First-principles data

Formula	Space group	Functional	Electron effective mass [m_0]
Sn5BaTe6	C2/m, No. 12	r²SCAN+rVV10	0.17
lanthanum diselenide	P4bm, No. 100	r²SCAN+rVV10	0.41
C15H19N	P-1	r²SCAN+rVV10	8.20
C7H4Ag2O6S	P-1	r²SCAN+rVV10	2.30
CaSr2S3	P-3m1, No. 164	r²SCAN+rVV10	0.42
Fe11MgO18	P1, No. 1	r²SCAN+U	6.00
K2AgPu2S6	C2/m	r²SCAN+rVV10	2.40
C18H12Cl2N2O4	P-1, No. 2	r²SCAN+rVV10	7.50
AuKSe2	P4/mbm, No. 127	r²SCAN+rVV10	0.69
Pb2Bi2Te4S	P-3m1	r²SCAN+rVV10	0.18
PuSrGeO5	C2/c, No. 15	r2SCAN meta-GGA	8.70
Ba2LaCu2NbO8	I4/mcm	r2SCAN meta-GGA	0.97
Bi2YO4At	P4/mmm, No. 123	r2SCAN meta-GGA	0.18
PbUNbO6	P-31c	r²SCAN+U	8.90
MoNaK2O4	I-4, No. 82	r²SCAN+U	5.20
NbLiKBr6	C2/c, No. 15	r²SCAN+rVV10	6.30
Sn2Ni2SrO7	I4/mmm, No. 139	r²SCAN+U	0.31
VNiCs2Se4	C2/c, No. 15	r²SCAN+rVV10	14.00
CdCsAsSe3	P21/c, No. 14	r²SCAN+rVV10	2.10
RuSc2Na2O6	C2/m, No. 12	r2SCAN meta-GGA	19.00
MoCa2SrN4	Pbca, No. 61	r2SCAN meta-GGA	1.70
AgHI2	Pccm	r²SCAN+rVV10	0.30
YKC8O8	P4/mcc, No. 124	r2SCAN meta-GGA	1.40
Al3Ru	P42/mnm, No. 136	r2SCAN meta-GGA	0.78